{"compound": "ZnIn", "space_group": "Pmma", "system": "same cell size and shape as MgZn", "method": "vdW-DF-cx", "remark": "doubtful", "mean Fermi velocity [10⁵ m/s]": 13.31}